Calculated properties

InGa2N2As (space group Imm2), neutral Ga vacancy (next to 4 N), 30-atom cell by HISS => density of states within about 0.4 eV of the Fermi level 0.093 states/eV per atom
Hf3TaRu4 (space group No. 123), scandium-for-hafnium substitution (site 2 of 2), substitution level 1/12 by r2SCAN => density of states within about 0.4 eV of the Fermi level 0.497 states/eV per atom
MnFe2F8 (space group No. 121) by PBEsol (remark: not the ground state) => density of states within about 0.4 eV of the Fermi level 0.629 states/eV per atom, spin polarisation near the Fermi level -61.17 %, largest spin moment on one atom 4.041 μB
Hf3Cr3As2P (space group P-6) by r2SCAN => density of states within about 0.4 eV of the Fermi level 0.722 states/eV per atom, energy of mixing from HfCrP and HfCrAs in the P-62m structure 13.73 meV/atom
Rh2Pd13 (space group No. 2), copper-for-rhodium substitution, substitution level 1/4 by HISS (remark: doubtful: the cell isn't fully relaxed) => density of states within about 0.4 eV of the Fermi level 0.402 states/eV per atom, spin polarisation near the Fermi level -60.56 %, net spin moment of the cell 15.87 μB, largest spin moment on one atom 1.790 μB
AgCu2 (space group No. 12), neutral vacant copper site (site 2 of 3), simulation box of 36 atoms by r2SCAN => density of states within about 0.4 eV of the Fermi level 0.291 states/eV per atom
ScMn4P2 (space group No. 136) by r2SCAN => density of states within about 0.4 eV of the Fermi level 0.810 states/eV per atom
La2RuNi3Si4 (space group No. 115) by PBEsol => density of states within about 0.4 eV of the Fermi level 0.507 states/eV per atom
HfWTi2O8 (space group P-4m2), Nb substituting for W, 1 in 4 by r2SCAN => density of states within about 0.4 eV of the Fermi level 0.301 states/eV per atom
Cs2ZnF5 (space group No. 123) by LDA => density of states within about 0.4 eV of the Fermi level 0.557 states/eV per atom
Mn5Si3-type Y5Si3, gallium-for-silicon substitution, substitution level 1/12 by r2SCAN => density of states within about 0.4 eV of the Fermi level 0.566 states/eV per atom
La2Al2Ge (space group No. 63) by PBEsol => density of states within about 0.4 eV of the Fermi level 0.672 states/eV per atom
L12 TiPd3 (space group Pm-3m) by r2SCAN (remark: doubtful: the average over energy may be far from the value at the Fermi level itself, and can even change the other way) => density of states within about 0.4 eV of the Fermi level 0.809 states/eV per atom
Pt2NiGa (space group P4/mmm) by LDA => density of states within about 0.4 eV of the Fermi level 0.855 states/eV per atom
CoNi2Cu5 (space group No. 6), neutral oxygen in an interstitial position, simulation box of 32 atoms by r2SCAN => density of states within about 0.4 eV of the Fermi level 0.638 states/eV per atom, spin polarisation near the Fermi level -50.31 %, net spin moment of the cell 11.66 μB, largest spin moment on one atom 2.015 μB
Hf3Nb3TiC7 (space group No. 8), neutral vacant carbon site (site 3 of 7), simulation box of 42 atoms by HSE06 => density of states within about 0.4 eV of the Fermi level 0.179 states/eV per atom
Mg9InGa2 (space group No. 123), germanium-for-gallium substitution, 12.5% Ge doping by HSE06 => density of states within about 0.4 eV of the Fermi level 0.345 states/eV per atom
Y7Pt2Se2 (space group No. 44) by OFR2 => density of states within about 0.4 eV of the Fermi level 0.808 states/eV per atom
Co2HfSi2 (space group No. 139), iridium-for-hafnium substitution, 20% Ir doping by PBEsol => density of states within about 0.4 eV of the Fermi level 0.570 states/eV per atom
MgLa2YO (space group No. 123), neutral yttrium on the magnesium site, simulation box of 40 atoms by LDA => density of states within about 0.4 eV of the Fermi level 0.817 states/eV per atom
PdTe2 (space group P-3m1), Ir substituting for Pd, 1 in 9 by M11-L => density of states within about 0.4 eV of the Fermi level 0.403 states/eV per atom
MoNi4 (space group No. 12) by r2SCAN => density of states within about 0.4 eV of the Fermi level 1.154 states/eV per atom, spin polarisation near the Fermi level -52.43 %, shear modulus (Hill average) 71.43 GPa, Young's modulus (Hill average) 192.9 GPa, largest spin moment on one atom 0.801 μB, Poisson's ratio (Hill average) 0.350; vs lab value: Ni0.8Mo0.2 (alloy, Fm-3m): Young's modulus = 189 GPa (film, electrodeposited, 29 wt% Mo, about 6 nm grains, nanoindentation)
Mo2NiAl5 (space group P4/mmm), W substituting for Mo (next to 12 Al), 1 in 8 by r2SCAN (remark: doubtful: the cells may be in different spin or electronic states, so their differences needn't come from the stated change) => density of states within about 0.4 eV of the Fermi level 0.457 states/eV per atom, net spin moment of the cell 2.794 μB
Ti3Mo (space group Fm-3m) by MN15-L (remark: doubtful) => density of states within about 0.4 eV of the Fermi level 0.768 states/eV per atom, spin polarisation near the Fermi level 18.57 %, largest spin moment on one atom 1.453 μB
ordered W0.8Mo0.2 (space group No. 87) by r2SCAN => density of states within about 0.4 eV of the Fermi level 0.475 states/eV per atom
MnFe2Co4Pd2 (space group No. 156) by r2SCAN => density of states within about 0.4 eV of the Fermi level 0.729 states/eV per atom, spin polarisation near the Fermi level -60.31 %, largest spin moment on one atom 3.535 μB
CaYIr2Ga (space group C2), neutral Ir vacancy, 35-atom cell by r2SCAN+SOC => density of states within about 0.4 eV of the Fermi level 0.502 states/eV per atom
Ni6Zn2Ge (space group P-62m), neutral Ge-on-Ni antisite (12-fold site), 27-atom cell by HSE06 => density of states within about 0.4 eV of the Fermi level 0.433 states/eV per atom
Cu3AsS4 (space group No. 215) by HSE06 => density of states within about 0.4 eV of the Fermi level 0.158 states/eV per atom
theta-tantalum nitride (space group No. 187), rhodium-for-tantalum substitution, substitution level 1/18 by HISS => density of states within about 0.4 eV of the Fermi level 0.040 states/eV per atom
Co4Pt3Mn2 (space group C2/m) by r2SCAN (remark: doubtful: it relaxed to a cell whose proportions differ from the given one's by over 8%) => density of states within about 0.4 eV of the Fermi level 0.646 states/eV per atom, spin polarisation near the Fermi level -46.88 %, largest spin moment on one atom 3.834 μB
tetragonal Pt3Al (space group No. 127) by vdW-DF-C09 => density of states within about 0.4 eV of the Fermi level 0.549 states/eV per atom